Calculated properties

When dicarbonyl(cyclopentadienyl)cobalt adsorbed on Cu2O(100) with 5.6 bridging OH per nm² (a model of copper's native oxide) (1.43 nm² cell, gas at 10 Pa) is calculated with transition-state theory on rev-vdW-DF2//r2SCAN+rVV10 (remark: not checked against measurements), the log10 θ_eq of the intact molecule at 250 °C, neglecting reactions is -7.7. We ran transition-state theory on rev-vdW-DF2//r2SCAN+rVV10 on tetrakis(dimethylamido)zirconium adsorbed on a full inhibitor layer of butanethiol (bound by BuSH → C4H9S* + ½ H2; 6.1 per nm²) on clean (111) surface of copper (1.48 nm² cell, gas at 10 Pa) (remark: not checked against measurements; with estimated vibrations) and found that its log10 θ_eq of the intact molecule at 250 °C, neglecting reactions is -11.8. We ran transition-state theory on rev-vdW-DF2//r2SCAN+rVV10 on trimethylaluminium adsorbed on a full inhibitor layer of aniline (bound by aniline + OH* → C6H6N* + H2O; 4.5 per nm²), less one molecule per cell, on amorphous Al2O3 with 7.2 OH per nm² (1.11 nm² cell, gas at 10 Pa) (remark: not checked against measurements; one patch of a glass that a learned potential made; the slab has a lower form; with estimated vibrations) and found that its log10 θ_eq of the intact molecule at 250 °C, neglecting reactions is -4.4. When (cyclopentadienyl)tris(dimethylamido)hafnium adsorbed on a full inhibitor layer of methanesulfonic acid (bound by MeSO3H → CH3SO3* + ½ H2; 6.1 per nm²) on clean (110) surface of tungsten (1.48 nm² cell, gas at 10 Pa) is calculated with transition-state theory on r2SCAN+rVV10 (remark: not checked against measurements; with estimated vibrations), the log10 θ_eq of the intact molecule at 250 °C, neglecting reactions is -8.0. When tricarbonyl(trimethylenemethane)ruthenium adsorbed on a full inhibitor layer of butylphosphonic acid (bound by BuPO3H2 + OH* → PC4H10O3* + H2O; 3.3 per nm²), less one molecule per cell, on amorphous HfO2 with 6.7 OH per nm² (1.19 nm² cell, gas at 10 Pa) is calculated with transition-state theory on rev-vdW-DF2//r2SCAN+rVV10 (remark: not checked against measurements; one patch of a glass that a learned potential made; with estimated vibrations), the log10 θ_eq of the intact molecule at 250 °C, neglecting reactions is -6.1. When WCl5 adsorbed on methylated amorphous SiO2 (a model of SiOCH), with 2.8 Si-CH3 and 1.4 OH per nm² (1.45 nm² cell, gas at 10 Pa) is calculated with transition-state theory on optB88-vdW//r2SCAN+rVV10 (remark: not checked against measurements; one patch of a glass that a learned potential made; the slab may have a lower form), the log10 θ_eq of the intact molecule at 250 °C, neglecting reactions is -5.4. When dichlorobis(cyclopentadienyl)hafnium adsorbed on clean TiN(100) (1.16 nm² cell, gas at 10 Pa) is calculated with transition-state theory on rev-vdW-DF2//r2SCAN+rVV10 (remark: not checked against measurements), the log10 θ_eq of the intact molecule at 250 °C, neglecting reactions is -4.1. When HfCl4 adsorbed on H-covered Ru(0001) (1 ML, fcc sites) (1.01 nm² cell, gas at 10 Pa) is calculated with transition-state theory on optB88-vdW//r2SCAN+rVV10 (remark: not checked against measurements; another reaction may be faster), the log10 θ_eq of the intact molecule at 250 °C, neglecting reactions is -7.8. When (dimethylamino)trimethylsilane adsorbed on (0001) facet of hexagonal La2O3 bearing 10.0 hydroxyl (OH) groups per square nanometer (1.20 nm² cell, gas at 10 Pa) is calculated with transition-state theory on optB88-vdW//r2SCAN+rVV10 (remark: not checked against measurements; the slab has a lower form; the surface has many forms, and lower ones may exist), the log10 θ_eq of the intact molecule at 250 °C, neglecting reactions is -6.2. We ran transition-state theory on r2SCAN+rVV10 on HfCl4 adsorbed on clean (111) surface of platinum (1.07 nm² cell, gas at 10 Pa) (remark: its electronic state is in doubt) and found that its log10 θ_eq of the intact molecule at 250 °C, neglecting reactions is 0.0. We ran transition-state theory on r2SCAN+rVV10 on MoF6 adsorbed on amorphous Si2N2O (1.7 NH2/nm², 3.4 OH/nm², 3.4 NH/nm²) (1.18 nm² cell, gas at 10 Pa) (remark: not checked against measurements; includes a surface proton's move; one patch of a glass that a learned potential made; the slab has a lower form) and found that its log10 θ_eq of the intact molecule at 250 °C, neglecting reactions is -2.9. When bis(acetylacetonato)dioxomolybdenum adsorbed on a full inhibitor layer of acetylacetone (enol) (bound by Hacac + NH2* → C5H7O2* + NH3; 3.4 per nm²), less one molecule per cell, on amorphous Si3N4 with 4.3 NH2 and 4.3 NH per nm² (1.16 nm² cell, gas at 10 Pa) is calculated with transition-state theory on ωB97M-V//r2SCAN+rVV10 (remark: not checked against measurements; crowded by its periodic images; one patch of a glass that a learned potential made; the slab has a lower form; with estimated vibrations), the log10 θ_eq of the intact molecule at 250 °C, neglecting reactions is -4.3. When (ethylcyclopentadienyl)(pyrrolyl)ruthenium adsorbed on amorphous Ta2O5 surface with an OH density of 4.7 nm⁻² (1.27 nm² cell, gas at 10 Pa) is calculated with transition-state theory on rev-vdW-DF2//r2SCAN+rVV10 (remark: not checked against measurements; one patch of a glass that a learned potential made; the slab has a lower form), the log10 θ_eq of the intact molecule at 250 °C, neglecting reactions is 0.0. When MoO2Br2 adsorbed on a full inhibitor layer of (dimethylamino)trimethylsilane (bound by SiMe3(NMe2) → SiC5H14N* + ½ H2; 2.0 per nm²) on clean (110) surface of molybdenum (1.54 nm² cell, gas at 10 Pa) is calculated with transition-state theory on r2SCAN+rVV10 (remark: not checked against measurements; the inhibitors move aside, over an unknown barrier; with estimated vibrations), the log10 θ_eq of the intact molecule at 400 °C, neglecting reactions is 0.0. When tricarbonyl(trimethylenemethane)ruthenium adsorbed on a full inhibitor layer of aniline (bound by aniline + OH* → C6H6N* + H2O; 2.3 per nm²), less one molecule per cell, on hydroxylated monoclinic ZrO2(-111), with 4.5 bridging OH per nm² (1.33 nm² cell, gas at 10 Pa) is calculated with transition-state theory on ωB97M-V//r2SCAN+rVV10 (remark: not checked against measurements; with estimated vibrations), the log10 θ_eq of the intact molecule at 250 °C, neglecting reactions is -2.8. When HfCl4 adsorbed on a full inhibitor layer of butanethiol (bound by BuSH + OH* → C4H9S* + H2O; 5.7 per nm²) on (0001) surface of wurtzite CoO bearing 5.7 bridging OH groups per square nanometre, representing cobalt native oxide (1.40 nm² cell, gas at 10 Pa) is calculated with transition-state theory on rev-vdW-DF2//r2SCAN+rVV10 (remark: not checked against measurements; this method nearly closes the oxide's gap; with estimated vibrations), the log10 θ_eq of the intact molecule at 250 °C, neglecting reactions is -10.8.